First-principles data

Compound  Case  Theory  Remark  Molecular adsorption energy (negative if bound) [eV]
amorphous SiO2 with 4.1 OH/nm²  MoO2Cl2 adsorbed on a full inhibitor layer of HCOOH (bound by HCOOH + OH* → CHO2* + H2O; 4.1 per nm²), A = 1.45 nm² per cell  HSE06-D3(BJ)//r2SCAN+rVV10  not checked against measurements; one patch of a glass that a learned potential made; the slab has a lower form  -1.00